Computed values

We ran LDA+U on a Hg substitutional on Ga in wolframite-type TaGaO4 (site fraction 1/4) (remark: doubtful: the moment doesn't fit the electron count, so bands are partly filled on this k-mesh) and found that its cell spin magnetic moment is 0.671 Bohr magnetons and its maximum local spin moment is 0.129 Bohr magnetons.
We ran HSE on a neutral vacancy on the Zr sublattice (next to 12 Mn and 4 Zr) in GaMn8Zr3 (P3m1) (36-atom supercell) (remark: doubtful: the cells may be in different spin or electronic states, so their differences needn't come from the stated change) and found that its cell spin magnetic moment is 71.44 Bohr magnetons and its maximum local spin moment is 3.521 Bohr magnetons.
We ran GGA-PBEsol on a neutral vacancy on the As sublattice (site 4 of 5) in Al3GaInAs5 (Cm) (30-atom supercell) (remark: doubtful) and found that its cell spin magnetic moment is 0.333 Bohr magnetons and its maximum local spin moment is 0.032 Bohr magnetons.
When a Nb substitutional on Ti (site 1 of 2) in Ti3GeO8 (P-4m2) (site fraction 1/12) is calculated with GGA-PBEsol (remark: doubtful: the k-mesh, or the interpolation on it, may be too coarse), the cell spin magnetic moment is 0.336 Bohr magnetons and the maximum local spin moment is 0.035 Bohr magnetons.
When a neutral vacancy on the Cl sublattice (1-fold site) in InCs2Cl5 (I4mm) (32-atom supercell) is calculated with GGA-PBEsol, the cell spin magnetic moment is 0.997 Bohr magnetons and the maximum local spin moment is 0.315 Bohr magnetons.
When a neutral vacancy on the Zn sublattice in ZnCdMgSe3 (P3m1) (54-atom supercell) is calculated with GGA-PBEsol (remark: doubtful), the cell spin magnetic moment is 0.500 Bohr magnetons and the maximum local spin moment is 0.061 Bohr magnetons.
We ran HSE06+D3(BJ) on As substituting for S (site 6 of 6) in HfTiPtS6 (P3m1) (1 in 24) (remark: doubtful) and found that its cell spin magnetic moment is 0.000 Bohr magnetons and its maximum local spin moment is 0.000 Bohr magnetons.
We ran GGA-PBEsol on a neutral Al vacancy (site 2 of 3) in Ga3Al4BN8 (Cm) (32-atom cell) and found that its cell spin magnetic moment is 1 Bohr magnetons and its maximum local spin moment is 0.390 Bohr magnetons.
When a Sb substitutional on Te (site 1 of 3) in Cd2Mg2SeTe3 (R3m) (site fraction 1/12) is calculated with GGA-PBEsol (remark: doubtful: the moment doesn't fit the electron count, so bands are partly filled on this k-mesh), the cell spin magnetic moment is 0.556 Bohr magnetons and the maximum local spin moment is 0.114 Bohr magnetons.
When Mg substituting for Ga in GaAl5As2Sb4 (P3m1) (1 in 4) is calculated with MGGAC (remark: doubtful: the moment doesn't fit the electron count, so bands are partly filled on this k-mesh), the cell spin magnetic moment is 0.692 Bohr magnetons and the maximum local spin moment is 0.067 Bohr magnetons.
When an Al substitutional on Mg in V2MgO4 (I41/amd) (site fraction 1/4) is calculated with HSE12 (remark: not the ground state), the cell spin magnetic moment is 17 Bohr magnetons and the maximum local spin moment is 1.828 Bohr magnetons.
When a neutral vacancy on the Si sublattice in α-quartz SiO2 (P3121) (27-atom supercell) is calculated with GGA-PBEsol, the cell spin magnetic moment is 4 Bohr magnetons.
We ran GGA-PBEsol on a Fe substitutional on Al (site 4 of 4) in Al4In2N3P3 (P3m1) (site fraction 1/12) (remark: doubtful: the moment doesn't fit the electron count, so bands are partly filled on this k-mesh) and found that its cell spin magnetic moment is 3.155 Bohr magnetons and its maximum local spin moment is 2.264 Bohr magnetons.
When an As substitutional on S (site 1 of 3) in GaBa2LiS4 (P21/m) (site fraction 1/16) is calculated with r2SCAN+D3(BJ), the cell spin magnetic moment is 1 Bohr magnetons and the maximum local spin moment is 0.403 Bohr magnetons.
We ran GGA-PBEsol on Na substituting for Sr in Sr2PdTeO6 (C2/m) (1 in 6) (remark: doubtful: the moment doesn't fit the electron count, so bands are partly filled on this k-mesh) and found that its cell spin magnetic moment is 0.564 Bohr magnetons and its maximum local spin moment is 0.101 Bohr magnetons.
We ran HISS on a neutral vacancy on the Cd sublattice (site 3 of 5) in Cd5STe4 (Cm) (30-atom supercell) (remark: doubtful) and found that its cell spin magnetic moment is 2 Bohr magnetons.